Calculated properties

adsorbed CH2CH2OH on Ru(0001) with preadsorbed CO at 9.8 per nm², 1.02 nm² of surface per periodic cell | rev-vdW-DF2 | O-H bond length within the adsorbate: 0.98 Å